First-principles data

At the DFT-PBEsol level, GeMn16Pb (space group C2/m) shows a density of states within about 0.4 eV of the Fermi level of 1.224 states/eV per atom, a shear modulus (Hill average) of 107.8 GPa, a Young's modulus (Hill average) of 282.8 GPa, a Poisson's ratio (Hill average) of 0.312, a longitudinal speed of sound in a polycrystal of 6.438 km/s and a transverse speed of sound in a polycrystal of 3.364 km/s.

According to optB86b-vdW, Sn4NO (space group I41md) has a density of states within about 0.4 eV of the Fermi level of 0.365 states/eV per atom.

According to DFT-PBEsol, CrNi3 (space group I4/mmm) has a density of states within about 0.4 eV of the Fermi level of 1.206 states/eV per atom, a largest spin moment on one atom of 1.453 μB, a magnetocrystalline anisotropy (positive for an easy axis) of -0.035 meV/atom, a magnetocrystalline anisotropy per volume (positive for an easy axis) of -0.535 MJ/m³ and an orbital moment of the most magnetic element of 0.007 μB.

According to HISS, Co3Zn2B2 (space group Cmmm) (no spin) (remark: doubtful: the average over energy may be far from the value at the Fermi level itself, and can even change the other way) has a density of states within about 0.4 eV of the Fermi level of 0.249 states/eV per atom.

At the DFT (r2SCAN) level, Cr2MgPd9 (space group I4/mmm) (remark: not the ground state) shows a density of states within about 0.4 eV of the Fermi level of 1.085 states/eV per atom, a spin polarisation near the Fermi level of 33.49 % and a largest spin moment on one atom of 3.498 μB.

At the DFT-PBEsol level, Co4Ge6V (space group I-42m) (remark: doubtful: the average over energy may be far from the value at the Fermi level itself, and can even change the other way) shows a density of states within about 0.4 eV of the Fermi level of 0.648 states/eV per atom.

According to DFT (r2SCAN), GeSiTe2Y4 (space group P2/m) has a density of states within about 0.4 eV of the Fermi level of 0.168 states/eV per atom.

At the DFT (r2SCAN) level, Ag2AlO4 (space group I41/a) (remark: doubtful: the average over energy may be far from the value at the Fermi level itself, and can even change the other way) shows a density of states within about 0.4 eV of the Fermi level of 0.509 states/eV per atom.

According to hybrid DFT (HSE06), C4MoV3 (space group I4/mmm) has a density of states within about 0.4 eV of the Fermi level of 0.431 states/eV per atom.

At the mBEEF level, Fe5S8V (space group Pm) (pressurized to 5 GPa) shows a density of states within about 0.4 eV of the Fermi level of 0.559 states/eV per atom.

At the DFT-PBEsol level, Ag6AlMg5 (space group Immm) shows a density of states within about 0.4 eV of the Fermi level of 0.266 states/eV per atom, a shear modulus (Hill average) of 33.43 GPa, a Young's modulus (Hill average) of 87.73 GPa, a Poisson's ratio (Hill average) of 0.312, a longitudinal speed of sound in a polycrystal of 4.389 km/s and a transverse speed of sound in a polycrystal of 2.293 km/s.

According to DFT (LDA), Al5Mo (space group P321) has a density of states within about 0.4 eV of the Fermi level of 0.232 states/eV per atom.